{"compound": "NbV₃Ir₄", "space_group": "#139", "method": "r2SCAN", "atomic volume [Å³/atom]": 14}
{"compound": "HfTiN2", "space_group": "R3m", "system": "neutral N vacancy (next to 3 Hf and 1 Ti), 28-atom cell, from the pure elements", "method": "r2SCAN+SOC", "remark": "doubtful: it includes the strain energy of another functional's geometry", "energy of formation [eV]": 3.9}